Simulation summary

## trigonal KCdSbCl6 (space group P312), (11-20)-oriented surface, 13.7 Å thick layer
MACE-MPA-0 (machine-learned potential) results
specific surface energy: 0.10 J/m²

## orthorhombic Ti3MoCo2Si3 (space group Amm2), (010)-oriented surface, 21.5 Å thick layer
DFT-r2SCAN results
specific surface energy: 2.74 J/m²

## MgSc2Zn (space group Fm-3m), (110) surface, 7.3 Å film
DFT-r2SCAN results
specific surface energy: 1.22 J/m²

## 3C-silver, (311)-oriented surface, 4.9 Å thick layer
DFT-PBEsol results
specific surface energy: 1.17 J/m²
experiment: Ag (Fm-3m): mean surface energy 1.14 J/m²

## orthorhombic Y6PdCu5 (space group Cmmm), (010)-oriented surface, 21.8 Å thick layer
BEEF-vdW results
remark: doubtful: it includes the strain energy of another functional's geometry
specific surface energy: 1.15 J/m²

## tetragonal NbRu3Ge2 (space group P4/mmm), (101)-oriented surface, 5.7 Å thick layer
mBEEF results
remark: doubtful: it includes the strain energy of another functional's geometry
specific surface energy: 2.01 J/m²

## tetragonal SrTe3 (space group P-421m), (100)-oriented surface, 3.9 Å thick layer
DFT-PBEsol results
specific surface energy: 0.35 J/m²

## orthorhombic MgHg2Te3 (space group Cmc21), (100)-oriented surface, 20.6 Å thick layer
TM results
remark: doubtful: it includes the strain energy of another functional's geometry
specific surface energy: 0.15 J/m²

## Heusler NbNi2Sn, (110)-oriented surface, 8.7 Å thick layer
r2SCAN+rVV10 results
specific surface energy: 1.71 J/m²

## rhombohedral BaPdZn2 (space group R3m), (11-20)-oriented surface, 4.4 Å thick layer
DFT-HSE06 results
remark: doubtful: it includes the strain energy of another functional's geometry
specific surface energy: 0.66 J/m²

## orthorhombic BaBi5 (space group Immm), (100)-oriented surface, 10.1 Å thick layer
r2SCAN+SOC results
remark: doubtful: it includes the strain energy of another functional's geometry
specific surface energy: 0.28 J/m²

## tetragonal AgCuAl2Se4 (space group I-42m), (100)-oriented surface, 8.4 Å thick layer
DFT-r2SCAN results
specific surface energy: 0.99 J/m²

## Rh3Pt (space group P4/mmm), (110) surface, 5.7 Å film
DFT-PBEsol results
specific surface energy: 2.58 J/m²

## tetragonal SrRhPdP2 (space group I-4m2), (100)-oriented surface, 8.3 Å thick layer
DFT-PBEsol results
specific surface energy: 0.98 J/m²

## monoclinic In2GaAlSe6 (space group C2/c), (001)-oriented surface, 10.5 Å thick layer
DFT-r2SCAN results
specific surface energy: 0.34 J/m²

## monoclinic LiBa2AlS4 (space group P21/m), (100)-oriented surface, 13.7 Å thick layer
DFT-PBEsol results
specific surface energy: 0.62 J/m²